Simulation summary

HSE06-D3(BJ)//r2SCAN+rVV10 run on (100) surface of HfF₄, ligand transfer F* + Al(C2H5)3 → C2H5* + AlF(C2H5)2, which hands C2H5 to a top Hf atom (originally bonded to 6 F), 1.52 nm² supercell (remark: r2SCAN+rVV10 missed its lab check on barriers; a higher saddle may lie on the way) finished: activation energy Ea, referenced to the adsorbed state = 0.24 eV, energy of the transition state relative to the isolated reactants = -1.40 eV, barrier for the reverse step, starting from an intermediate = 0.49 eV, highest overall barrier between any state and a later state, with the desorption step counted = 1.97 eV
rev-vdW-DF2//r2SCAN+rVV10 run on α-cristobalite SiO₂(101) at a surface fluorine density of 4.9 nm⁻², ligand transfer F* + BF2Cl → Cl* + BF3, which hands Cl to a top Si atom (originally bonded to 3 O and 1 F), 1.63 nm² supercell (remark: r2SCAN+rVV10 missed its lab check on barriers) finished: activation energy Ea, referenced to the adsorbed state = 1.24 eV, energy of the transition state relative to the isolated reactants = 1.02 eV, ETS − E_products(ads) = 1.33 eV, highest overall barrier between any state and a later state, with the desorption step counted = 1.24 eV
r2SCAN+rVV10 run on β-Si₃N₄(0001) at a coverage of 6.0 F nm⁻² plus 6.0 NH nm⁻², ligand transfer F* + SiCl(CH3)3 → Cl* + SiF(CH3)3, which hands Cl to a top Si atom (originally bonded to 3 N and 1 F), 1.50 nm² supercell (remark: this method missed its lab check on barriers) finished: activation energy Ea, referenced to the adsorbed state = 2.45 eV, energy of the transition state relative to the isolated reactants = 1.99 eV, ETS − E_products(ads) = 2.33 eV, highest overall barrier between any state and a later state, with the desorption step counted = 2.45 eV
ωB97M-V//r2SCAN+rVV10 run on bare zinc-blende ZnS(110), etch step CH3Cl(g) → CH3 (on 1 S) + Cl (on 1 Zn) (CH3Cl breaking its C-Cl bond), 1.22 nm² cell (remark: not checked against measurements) finished: activation energy Ea, referenced to the adsorbed state = 1.24 eV, energy of the transition state relative to the isolated reactants = 0.65 eV, reverse barrier = 1.21 eV, overall energy barrier (largest energy rise from any state to any later state) = 1.24 eV